At the rev-vdW-DF2 level, Al$_{2}$I$_{6}$ in solid form (crystalline molecular solid, P21/c symmetry, primitive-cell Z = 2) shows a mean Al-I bond length of 2.589 Å and a shortest intermolecular I-I contact of 4.12 Å.